Computed values

| crystal | method | remark | mean electron effective mass [electron masses] | experiment |
|---|---|---|---|---|
| anatase (titanium dioxide) | GFN1-xTB (tight binding) | doubtful | 1.04 | electron mass 1 m_e (anatase, approximate) |